Computed values

Randomly distributed Al_Zr substitutional defects in zirconium trialuminide (space group Pm-3m) (23% of Zr sites, equivalent to 5.8 per 100 total lattice sites) was studied in PBEsol, where its D_calc equals 3.87 g/cm^3 and its volumetric strain with respect to the ideal crystal with an equal number of sites (error bar of at least 0.5 percentage points) equals -0.2 %.

Lu/Ta co-doped tetragonal HfO2 (P42/nmc) with 12.5% Lu and 12.5% Ta on the cation sites (zero stress, one Hf24Lu4Ta4O64 special quasirandom structure (SQS)) was studied in r2SCAN+rVV10 (remark: the tetragonal cell is distorted, and is tetragonal only on average), where its density (ρ) equals 10.513 g/cm^3 and its effective polar-mode frequency equals 209 1/cm.

Within r2SCAN+rVV10, monoclinic ZrO2, space group P21/c, with Ge on 3.12% and Ti on 3.12% of cation sites (zero stress, one Zr30GeTiO64 special quasirandom structure (SQS)) is found to have a density (ρ) of 5.781 g/cm^3 and an effective polar-mode frequency of 343 1/cm.

Within r2SCAN+rVV10, Sc-doped m-HfO2 (P21/c), 6.25 cat% Sc, with 1.56% compensating O vacancies (on a (111) polar-phase template at +2% epitaxial strain, in its own energetically favored orientation, one Hf30Sc2O63 quasirandom configuration) is found to have a density (ρ) of 10.096 g/cm^3 and an effective polar-mode frequency of 341 1/cm.

wurtzite-type GaN with lanthanum substituted on 4.17% of the cation sites (zero stress, one Ga46La2N48 special quasirandom structure (SQS)) was studied in r2SCAN+rVV10, where its density (ρ) equals 6.177 g/cm^3, its effective polar phonon frequency perpendicular to c equals 527 1/cm and its effective polar phonon frequency along c equals 505 1/cm.

Within r2SCAN+rVV10, Sn:ZrO2, monoclinic P21/c, with Sn on 3.12% of cation sites and uncompensated V_O on 1.56% of O sites (zero stress, one Zr31SnO63 special quasirandom structure (SQS)) is found to have a density (ρ) of 5.871 g/cm^3 and an effective polar-mode frequency of 342 1/cm.

Ni-doped m-ZrO2 (P21/c), 6.25 cat% Ni, with 3.12% compensating O vacancies (zero stress, one Zr30Ni2O62 special quasirandom structure (SQS)) was studied in r2SCAN+rVV10, where its density (ρ) equals 5.712 g/cm^3 and its effective polar-mode frequency equals 350 1/cm.

Within r2SCAN+rVV10, tetragonal (P42/nmc) ZrO2 doped with Si on 6.25% of the cation sites, plus uncompensated vacancies on 3.12% of the O sites (zero stress, one Zr30Si2O62 special quasirandom structure (SQS)) is found to have a density (ρ) of 5.929 g/cm^3 and an effective polar-mode frequency of 236 1/cm.

Within r2SCAN+rVV10, monoclinic (P21/c) ZrO2 with Se on 1.56% of the anion sites (fully relaxed Zr32O63Se supercell) is found to have a density (ρ) of 5.905 g/cm^3 and an effective polar-mode frequency of 338 1/cm.

Hf0.5Zr0.5O2 (polar orthorhombic Pca2₁) doped with Ga on 6.25% of the cation sublattice and charge-balanced by vacancies on 1.56% of O sites (zero stress, one Hf15Zr15Ga2O63 special quasirandom structure (SQS)) was studied in r2SCAN+rVV10, where its density (ρ) equals 8.082 g/cm^3 and its effective polar-mode frequency equals 291 1/cm.

monoclinic Hf0.5Zr0.5O2, space group P21/c, with Lu on 12.5% and Ta on 12.5% of cation sites (zero stress, one Hf12Zr12Lu4Ta4O64 special quasirandom structure (SQS)) was studied in r2SCAN+rVV10, where its density (ρ) equals 8.526 g/cm^3 and its effective polar-mode frequency equals 340 1/cm.

La-doped m-HfO2 (P21/c), 6.25 cat% La, with 1.56% compensating O vacancies (on a (111) polar-phase template at -3% epitaxial strain, in its own energetically favored orientation, one Hf30La2O63 quasirandom configuration) was studied in r2SCAN+rVV10, where its density (ρ) equals 10.127 g/cm^3 and its effective polar-mode frequency equals 330 1/cm.

wurtzite GaN with 25% Be and 25% Si on the cation sublattice (zero stress, one Ga24Be12Si12N48 special quasirandom structure (SQS)) was studied in r2SCAN+rVV10, where its density (ρ) equals 4.910 g/cm^3, its effective polar phonon frequency perpendicular to c equals 591 1/cm and its effective polar phonon frequency along c equals 581 1/cm.

Si2I6(s) (molecular solid, space group: Pnma, formula units per primitive cell: 4) was studied in rev-vdW-DF2, where its D_calc equals 4.146 g/cm^3, its shortest cell axis length equals 7.802 Å, its second-shortest cell length equals 12.375 Å, its longest lattice parameter equals 13.567 Å and its lowest zone-center optical phonon frequency equals 19 1/cm.

Within r2SCAN+rVV10, baddeleyite-type ZrO2 (P21/c) containing compensating V_O on 3.12% of the O sublattice and 12.5% Al (cation basis) that fills in turn neighboring cation planes whose normal is the polar phase's b axis (fully relaxed Zr28Al4O62 supercell) (remark: the monoclinic phase is strongly distorted) is found to have a density (ρ) of 5.492 g/cm^3 and an effective polar-mode frequency of 351 1/cm.

t-HfO2 (space group P42/nmc) with uncompensated vacancies on 3.12% of the O sublattice (fully relaxed Hf32O62 supercell) was studied in r2SCAN+rVV10, where its density (ρ) equals 10.602 g/cm^3 and its effective polar-mode frequency equals 154 1/cm.